DFT results

LAK on r2SCAN geometries run on InGaZnO4 in a low-density amorphous state at 5.24 g/cm³, Ga atom (neighbours O at 1.83, 1.84 and 1.89 Å; H at 1.59 Å; nearest metal Zn at 3.09 Å; 1.59 Å from the defect) at an O vacancy holding one H (charge -1; as H on metal; the missing O was bonded to 2 In, 1 Ga and 1 Zn; nearest metals Zn at 1.8 Å, Ga at 1.9 Å, In at 2.0 Å, In at 2.6 Å and In at 3.8 Å) (remark: such values missed their lab check; a learned potential made the glass; it may ionize in a larger cell; metals trap two of the electrons, and in HSE06 such forms are almost never as stable as charge +1) finished: ⁷¹Ga C_Q = -15.6 MHz, η (EFG) = 0.89
DFT-r2SCAN run on monoclinic zirconia in P21/c, #14, bismuth incorporated on the zirconium sublattice (BiZr), net charge -1 e (remark: such values missed their lab check) finished: O 1s E_B(defective) − E_B(pristine) in the initial-state picture for an atom 3.7 Å from the defect centre = -0.18 eV, O 1s E_B(defective) − E_B(pristine) in the initial-state picture for an atom 4.3 Å from the defect centre = -0.28 eV, O 1s E_B(defective) − E_B(pristine) in the initial-state picture for an atom 4.6 Å from the defect centre = -0.28 eV
DD-PBE0 run on interstitial H in a non-crystalline In-Ga-Zn mixed oxide (In:Ga:Zn = 1:3:6 by moles of metal), mean across samples (remark: a learned potential made the glass; the activation energy is too high, to judge by measurements) finished: migration energy for long-range transport measured from the global-minimum site, charge state +1 = 1.28 eV
LAK ΔSCF on r2SCAN geometries run on amorphous multicomponent oxide with In, Ga and Zn cations in a mole ratio of 1:1:2, In atom (with a share of the trapped electrons; neighbours O at 2.17, 2.19, 2.23 and 2.28 Å; nearest metal Zn at 2.66 Å; 1.89 Å from the defect) at an O vacancy (charge 0; the missing O was bonded to 1 In, 1 Ga and 2 Zn; nearest metals Zn at 1.6 Å, In at 1.9 Å, Zn at 2.3 Å, Ga at 2.5 Å and Zn at 3.2 Å) (remark: not checked against measurements; a learned potential made the glass; it may ionize in a larger cell; includes a lasting rearrangement of the glass) finished: In 3d core-level binding energy shift relative to the In average in the defect-free film = -0.58 eV
HISS run on monoclinic hafnium oxide, silver at an interstitial site (Ag(i)), total spin moment of 1 μB in the +2 charge state and 0 μB in the +1 charge state (remark: one vibration describes it poorly; the host also self-traps holes; such barriers missed their lab check, and real ones can be far lower) finished: hole capture barrier E_b (classical, CCD, initial charge state q = +1) = 0.06 eV, hole capture barrier from Marcus theory (initial charge state +1) = 0.02 eV
rev-vdW-DF2 run on NH3 adsorbed on Mo(110) already carrying 2.9 (CH3)3CN adsorbates per square nanometre, periodic surface cell of 1.75 square nanometres finished: shortest N-Mo distance (adsorbate N, surface Mo) = 2.31 Å, d_N–H of the adsorbed species = 1.02 Å
LAK on r2SCAN geometries run on amorphous multicomponent oxide with In, Ga and Zn cations in a mole ratio of 5:1:3, In atom (bonded to 6 O; 3.95 Å from the defect) at an O vacancy holding two H (charge 0; as two H on metals; the missing O was bonded to 3 In and 1 Ga; nearest metals Ga at 1.9 Å, In at 2.3 Å, In at 2.3 Å, In at 2.4 Å and In at 3.5 Å) (remark: such values missed their lab check, which had only other elements; a learned potential made the glass; the sign means little, as η is near 1) finished: indium-115 quadrupolar coupling C_Q = -131 MHz
DFT-r2SCAN run on Al0.75Sc0.25N (wurtzite), Hf content 12.5% of cation sites, compensating cation vacancies 4.17% of cation sites, zero pressure, one Al28Sc12Hf6N48 SQS (remark: the same calculation in r2SCAN+rVV10 missed its lab check) finished: kt² = 23.6 %
DFT-PBEsol run on 4-atom Ti cluster on bare TiN(111), ending in Ti, lowest total energy among the structures sampled, no cluster-surface reaction (remark: the same calculation in r2SCAN+rVV10 missed its lab check; includes a change of the slab's own moment; the slab's magnetism may be an artefact) finished: E_b = [n E_adatom/slab − E_cluster/slab − (n − 1) E_slab]/n = 0.50 eV, single-atom removal energy, referenced to an isolated adatom on the surface = 0.78 eV, formation energy per atom relative to the bulk metal = 0.38 eV, average binding energy per atom of the supported cluster, free-atom reference (positive = bound) = 5.45 eV, energy required to break up into separate 2- and 2-atom clusters on the surface = 1.06 eV
DD-PBE0 on HSE06 geometries run on 4H-SiC in P63mc, interstitial B, 4H polytype, charge +2, spin 1/2, about C3v symmetry, nucleus: Si with 4 C at 1.87 to 1.94 Å, 2.46 Å from the atom with the most spin, mean of 3 alike (remark: the isotropic part lacks core polarization) finished: isotropic hyperfine interaction with the ²⁹Si nucleus = -47.7 MHz, anisotropic ²⁹Si hyperfine constant b (A∥ = a + 2b) = -1.83 MHz
DFT-r2SCAN run on cubic Y2O3 in Ia-3, interstitial H, charge -1, C3 symmetry, local vibrational mode: the 2nd highest of 2 finished: mode kinetic energy fraction on the defect H = 0.95, displacement angle θ relative to ⟨111⟩ (defect H) = 1 °
ωB97M-V//PBE0-D3(BJ) run on gas-phase reaction V(NtBu)Et3 → V(NtBu)HEt2 + C2H4 (remark: not checked against measurements) finished: reaction enthalpy at 298 K = 124.3 kJ/mol, Δ_rG (298 K, 1 bar) = 88 kJ/mol, Δ_rG (500 K, 1 bar) = 59 kJ/mol, Δ_rG (700 K, 1 bar) = 31 kJ/mol
DFT-r2SCAN run on Ti substituting for Si at the (114)[1-10] symmetric tilt grain boundary in C11b WSi2, substituting for Si 2.6 Å from the boundary plane, one solute atom per 0.82 nm² (remark: not checked against measurements) finished: bulk-to-segregation-site energy difference for the solute, substitutional in bulk WSi2 as reference (negative = exothermic segregation) = -0.54 eV
rev-vdW-DF2 run on Zn(C2H5)(hfac) adsorbed on the Rh(111) surface, hfac: hexafluoroacetylacetonate finished: maximum O-C bond length within the adsorbate = 1.38 Å, maximum C-F bond length within the adsorbate = 1.36 Å
harmonic transition-state theory on rev-vdW-DF2 run on C2H2(ads) → 2 CH(ads) on Ru(0001) with 3.9 preadsorbed O atoms per nm², periodic surface cell of 1.02 square nanometres (remark: this method missed its lab check on clean surfaces' barriers) finished: log10 of the forward rate coefficient in s⁻¹ at 200 °C = 3.6, log10 of the forward rate coefficient in s⁻¹ at 300 °C = 5.2, log10 of the forward rate coefficient in s⁻¹ at 400 °C = 6.3, log₁₀(k_−1/s⁻¹), reverse step, per site with θ = 1 for each reacting adsorbate, T = 300 °C = 5.4
transition-state theory on r2SCAN+rVV10 (no better than guessing on published processes) run on bare W(110) versus amorphous SiO2 with 4.1 OH per nm², initial uptake of dichlorobis(cyclopentadienyl)hafnium after the inhibitor acetic acid (100 Pa; a layer with a one-molecule gap in each cell wherever it stays), precursor at 10 Pa (remark: this method missed its lab check on sticking probabilities; first steps on ideal surfaces, not a film's selectivity; one patch of a glass that a learned potential made; the limits are for a further step that takes 1 s or no time; the reference surface relaxed to a lower form; the slab has a lower form; this approach missed its lab check on selectivity; uptake on SiO2 may be too high; uptake on W(110) is rough) finished: lower limit of log_10[R_uptake(W(110))/R_uptake(SiO2)] at 250 °C = -15.0, upper bound for the uptake rate on W(110) relative to that on SiO2, as log10, at 250 °C = -12.5